Q: What does BLYP give for the (001) surface of Ni3In4 in C2/m (4.9 Å film) (remark: doubtful: the average over energy may be far from the value at the Fermi level itself, and can even change the other way)?
A: The density of electronic states g(E) within roughly 0.2 eV on either side of the Fermi level is 0.589 states/eV per atom.

Task: estimate the r2SCAN meta-GGA result for the (11-20) Y2TeS surface in P63/mmc, #194 (8.0 Å film).
Answer: surface formation energy 1.0 J/m2

Task: estimate the PBEsol+SOC result for Eu2PBr in R-3m, #166.
Answer: net magnetization 3.4 μB/atom

Task: estimate the r2SCAN meta-GGA result for fluorine substituting for oxygen (site 1 of 2) in LaFeAl2O6 in R3, #146 (4.17% F) (remark: not the ground state).
Answer: lattice constant a 5.198 Å, lattice constant c 13.26 Å, average distance from the impurity site to the 3 nearest atoms 2.150 Å and relative change in mean atomic volume 0.605 %

Q: What does r2SCAN meta-GGA give for Ba5Se4Te in Immm, #71?
A: The calculated Eg is 2.2 eV.

Task: estimate the MACE-MPA-0 (machine-learned potential) result for CrFePd2Pt4 in P4/mmm.
Answer: heat of formation -0.2 eV/atom

Q: What does r2SCAN meta-GGA give for Sr substituting for Nb in Li3NbO4 in I-43m (1 in 4)?
A: The substitutional energy is 9.6 eV.

Q: What does r2SCAN meta-GGA give for neutral interstitial platinum in Ba6PtAu2Zn in R3, #146 (30-atom cell)?
A: The displacement d_max of the most displaced host atom is 0.225 Å.

Task: estimate the r2SCAN+D3(BJ)-ATM result for V substituting for Te (site 1 of 2) in YAgTe2O8 in I-4 (1 in 8) (remark: doubtful).
Answer: substitutional energy -4.5 eV

Q: What does DFT (PBEsol) give for Ca2Rh2Fe2AsP3 in C2, #5?
A: The density of electronic states g(E) within roughly 0.4 eV on either side of the Fermi level is 0.569 states/eV per atom and the formation energy referenced to the I-4m2 phases of CaRhFeP2 and CaRhFeAs2 is 4.037 meV atom⁻¹.

Task: estimate the r2SCAN meta-GGA result for the (001) TiTaSb surface in I4/mmm, #139 (21.4 Å film).
Answer: vacuum work function 3.5 eV

Q: What does DFT-LDA give for a neutral Se vacancy in CdZn5S3Se3 in R3 (24-atom cell, from the pure elements)?
A: The formation enthalpy is 2.8 eV.

Q: What does HSE06 hybrid DFT give for the (100) LuCuAs2 surface in P4/nmm, #129 (5.7 Å film)?
A: The vacuum work function is 4.7 eV.

Q: What does HSE06 hybrid DFT give for Hf6O in R-3?
A: The density of electronic states g(E) within roughly 0.4 eV on either side of the Fermi level is 0.344 states/eV per atom.

Q: What does r2SCAN meta-GGA give for the (11-20) surface of Rh2CoAl in P3m1 (8.0 Å film)?
A: The surface formation energy is 2.1 J/m2.

Q: What does HSE06 hybrid DFT give for tin substituting for antimony in Ca2BiSbO6 in R-3, #148 (1 in 4) (remark: doubtful)?
A: The net spin magnetization integrated over the cell is 0.250 Bohr magnetons and the largest local spin magnetic moment μ_spin is 0.021 Bohr magnetons.

Q: What does mBEEF give for the (101) NaAlPo2 surface in I4/mcm, #140 (10.7 Å film)?
A: The calculated minimum direct energy gap is 1.601 eV.

Task: estimate the r2SCAN meta-GGA result for neutral zirconium on the magnesium site (next to 5 Au, 4 Mg and 4 Zr) in Mg3ZrAu2 in Pmc21, #26 (24-atom cell).
Answer: density of electronic states g(E) within roughly 0.4 eV on either side of the Fermi level 0.542 states/eV per atom

Q: What does MACE-MPA-0 (machine-learned potential) give for the (100) Ag3Br2Cl2 surface in P-1, #2 (7.8 Å film)?
A: The surface formation energy is 0.1 J/m2.

Q: What does r2SCAN+D3(BJ) give for MnS2O6F2 in P-3, #147?
A: The lattice constant a is 5.128 Å, the lattice constant c is 6.686 Å, the volumetric mass density is 2.760 g/cm^3, the ⟨dNN⟩ is 1.531 Å and the average layer spacing d_avg is 6.686 Å.
In the lab, MnS2O6F2 (phase not stated) shows a density of 2.64 g/cm³ (powder, 296 K, displacement in CCl4).

Task: estimate the r2SCAN+D3(BJ)-ATM result for neutral tantalum on the rhodium site in Ta4Rh3 in P6/mmm, #191 (28-atom cell).
Answer: density of electronic states g(E) within roughly 0.4 eV on either side of the Fermi level 0.772 states/eV per atom

Q: What does DFT (PBEsol) give for cubic perovskite KNbO3?
A: The longitudinal sound velocity vl (polycrystalline) is 8.592 km s⁻¹, the transverse wave speed cT in a polycrystalline solid is 5.039 km s⁻¹ and the ΘD (elastic) is 714.7 K.

Task: estimate the mBEEF result for the (110) surface of AgAl3 in P4/nmm (6.1 Å film) (remark: doubtful: it includes the strain energy of another functional's geometry).
Answer: surface formation energy 1.0 J/m2

Q: What does N12-SX give for an atomically thin sheet of Hf4PtS10 in C2/m, #12 (2 layers)?
A: The ionization potential (IP) is 6.8 eV.